Simulation summary

Q: What does DFT-r2SCAN give for LuZr3 (space group Pmm2)?
A: The Drude plasma energy (mean over directions) is 2.980 eV and the resistivity times mean free path, ρλ (mean over directions) is 23.23 10⁻¹⁶ Ω m².

Task: estimate the DFT-r2SCAN result for MgCd3S2TeSe (space group Cm, monoclinic).
Answer: hole mass (harmonic mean over directions) 0.389 m_e, highest zone-centre vibration of the computed cell 319.7 cm⁻¹ and energy of mixing from MgCd3S2Se2 and MgCd3S2Te2 in the Fmm2 structure 1.674 meV/atom

Q: What does optB88-vdW give for SrSn4Se5 (space group Immm) (remark: doubtful: it includes the strain energy of another functional's geometry)?
A: The energy of formation is -0.8 eV/atom.

Task: estimate the rSCAN result for ordered Hf0.5Zr0.5N (space group R-3m, rhombohedral).
Answer: density of states within about 0.2 eV of the Fermi level 0.306 states/eV per atom, mean Fermi velocity 8.405 10⁵ m/s and energy relative to the P63/mmc structure 48.30 meV/atom

Task: estimate the PET-OMat-S (machine-learned potential) result for Y2Fe2CSi2 (space group C2/m, monoclinic) (at 6 gigapascals).
Answer: volume 15 Å³/atom

Q: What does PET-MAD-S 1.6 (machine-learned potential) give for Cd3Hg2S4Te (space group Imm2, orthorhombic) (biaxial ε∥ = -3%, (100) plane)?
A: The lowest optical phonon at the zone centre (negative if imaginary) is 15.16 cm⁻¹.

Q: What does DFT-r2SCAN give for CaMg2Ga2 (space group I4/mmm, tetragonal)?
A: The density of states within about 0.2 eV of the Fermi level is 0.459 states/eV per atom.

Task: estimate the DFT-PBEsol result for V2Ag (space group Fmmm, orthorhombic).
Answer: phonon-limited resistivity at 300 K 30 μΩ cm